{"formula": "cubic Ta", "sg": "Im-3m", "case": "N_i migration, P_N2 = 1 bar, hypothetical dilute solution with compound formation suppressed", "xc": "RPBE + harmonic transition-state theory on rescaled r2SCAN geometries and vibrations", "remark": "the same calculation in r2SCAN missed its lab check on diffusivities; beyond the dilute limit, so only a formal value", "log₁₀ of the permeability Φ (atoms m⁻¹ s⁻¹) at 100 °C": 29.2, "log₁₀ of the permeability Φ (atoms m⁻¹ s⁻¹) at 400 °C": 24.2, "log₁₀ of the permeability Φ (atoms m⁻¹ s⁻¹) at 800 °C": 22.0}
{"formula": "MoN", "sg": "Pnma", "case": "Br migration by the interstitial mechanism, at rest Br takes a site of N and pushes that atom out, in the fastest direction, along [010], under 1 bar of Br2, as if the solution stayed dilute and no compound formed", "xc": "r2SCAN + harmonic transition-state theory", "remark": "not checked against measurements; the defect's cell may have distorted, which slightly raises its energy; the small cell strains the interstitial, raising its energy; the small cell strains the saddle, raising its energy; the barrier along one axis is at rougher settings; one hop wasn't confirmed by a DFT saddle, so a barrier may be higher; a lower path may have been missed", "log₁₀ of the permeability Φ (atoms m⁻¹ s⁻¹) at 100 °C": -156.2, "log₁₀ of the permeability Φ (atoms m⁻¹ s⁻¹) at 400 °C": -79.2, "log₁₀ of the permeability Φ (atoms m⁻¹ s⁻¹) at 800 °C": -43.4}